DFT results

Crystal; Symmetry; Method; Atomic volume [A^3/atom]
CsIN₃Rb; P42₁2; TPSSh; 30